First-principles data

Formula	Symmetry	System	measured	Theory	Electron effective mass [m_e]
alpha-Si3N4	P31c	+1% biaxial strain in the (11-20) plane	Si3N4 (amorphous): electron mass = 0.5 m_e (film, approximate value)	DFT-PBEsol	0.70
Se5Te	C2, no. 5	(010)-plane biaxial strain: +3%	-	r²SCAN+D3(BJ)	0.09